DFT results

Calculations on the removal of one surface atom as SiCl(g) on Si(100)-(2×1), with one OH and one H on each dimer, and every OH on the same side of the row, after replacing 3.4 OH per nm² by Cl (1.18 nm² cell) with RPBE//r2SCAN+rVV10 (remark: not checked against measurements; an upper bound) yield a minimum removal energy over the sites sampled, any ligands coming from the surface of 5.23 eV.

With LDA on r2SCAN+rVV10 geometries, we obtain for the (101) wall between head-to-tail 90° domains in the polar o-phase (Pca21) of ZrO2 (a twin that exchanges a and c, by the operation (c,b,a)) (remark: not checked against measurements) a domain wall energy per unit area of 354.8 mJ/m² and an areal energy barrier for the whole domain wall to move by one step, oxygen not leaving its cation tetrahedron of 136.9 mJ/m².